First-principles data

* CaBe$_4$CN$_2$ (space group #38), (104)-oriented surface: r²SCAN E$_{surf}$ 1.38 J/m²
* stannite Cu$_2$MgSnS$_4$, (001)-oriented surface: r2SCAN+rVV10 (remark: may be polar) E$_{surf}$ 1.25 J/m²
* PaFe$_2$Al (space group #225), (110)-oriented surface: r²SCAN E$_{surf}$ 1.31 J/m²
* (21-30) hexagonal Mn$_{3}$YB$_{2}$ surface (space group P6/mmm, no. 191): r²SCAN E$_{surf}$ 2.18 J/m²
* rutile NbO$_2$ (space group #136), (110)-oriented surface: r²SCAN E$_{surf}$ 1.10 J/m²
* Cu3P (space group P63cm), (21-30) surface: r2SCAN+rVV10 (remark: perhaps lowered by a distortion) E$_{surf}$ 1.15 J/m²
* ClF$_5$ (space group #79), (101)-oriented surface: r²SCAN E$_{surf}$ 0.03 J/m²
* V$_4$AlC$_4$ (space group #87), (001)-oriented surface: r²SCAN E$_{surf}$ 1.63 J/m²
* Li$_6$Mn$_2$ON$_2$S (space group #7), (010)-oriented surface: r²SCAN E$_{surf}$ 0.98 J/m²
* VMn (space group #221), (221)-oriented surface: r²SCAN E$_{surf}$ 2.52 J/m²
* Fe5Si3 (space group P63/mcm), (11-22) surface: r²SCAN E$_{surf}$ 1.92 J/m²
* InGaSnO$_5$ (space group #10), (10$\bar{2}$)-oriented surface: r²SCAN E$_{surf}$ 0.99 J/m²
* ordered Mg$_{0.25}$Zn$_{0.75}$Se (space group #215), (100)-oriented surface: r²SCAN E$_{surf}$ 0.56 J/m²
* La$_2$Ru$_3$Ge (space group #166), (10$\bar{1}$4)-oriented surface: GGA-PBEsol E$_{surf}$ 1.49 J/m²
* MnPdPt (space group #47), (100)-oriented surface: r²SCAN E$_{surf}$ 1.60 J/m²
* BeCdSn$_2$As$_4$ (space group #121), (114)-oriented surface: r2SCAN+rVV10 (remark: may be polar) E$_{surf}$ 0.86 J/m²
* ordered GeTe$_{0.75}$S$_{0.25}$ (space group #160), (21$\bar{3}$1)-oriented surface: r2SCAN+rVV10 E$_{surf}$ 0.40 J/m²
* CrMoO3 (space group P-3), (01-13) surface: r2SCAN+U E$_{surf}$ 1.83 J/m²
* Ni$_4$Pd (space group #71), (001)-oriented surface: r2SCAN+rVV10 E$_{surf}$ 2.43 J/m²
* AgBiF$_4$ (space group #141), (112)-oriented surface: r²SCAN E$_{surf}$ 0.33 J/m²
* Li14ZnSn (space group P4/mmm), (102) surface: r²SCAN E$_{surf}$ 0.53 J/m²
* AgSbSe (space group #62), (100)-oriented surface: r2SCAN+rVV10 E$_{surf}$ 0.36 J/m²
* Fr$_2$SrCdAt$_6$ (space group #164), (11$\bar{2}$0)-oriented surface: r2SCAN+rVV10 E$_{surf}$ 0.17 J/m²
* Nb$_2$Mn (space group #136), (100)-oriented surface: r²SCAN E$_{surf}$ 2.40 J/m²
* Fe$_3$Co$_3$Ga$_2$ (space group #47), (112)-oriented surface: r²SCAN E$_{surf}$ 2.03 J/m²
* CaCr$_2$S$_4$ (space group #62), (301)-oriented surface: r²SCAN (remark: may be polar) E$_{surf}$ 0.93 J/m²
* Mn$_7$Pd$_9$ (space group #139), (101)-oriented surface: r²SCAN E$_{surf}$ 1.82 J/m²
* SiO2 (space group I-43m), (111) surface: r2SCAN+rVV10 (remark: may be polar) E$_{surf}$ 1.21 J/m²; vs lab value: SiO2 (amorphous): mean surface energy 0.26 J/m² (siloxane (Si-O-Si) surface)
* ordered Cs$_{0.5}$Li$_{0.5}$Sn (space group #227), (311)-oriented surface: r²SCAN (remark: may be polar) E$_{surf}$ 0.35 J/m²
* La3Rh3Sb4 (space group I-43d), (110) surface: r²SCAN E$_{surf}$ 0.78 J/m²
* PdAs$_2$O$_6$ (space group #162), (0001)-oriented surface: r²SCAN E$_{surf}$ 0.93 J/m²
* LiCd$_2$InTe$_4$ (space group #31), (110)-oriented surface: r²SCAN E$_{surf}$ 0.23 J/m²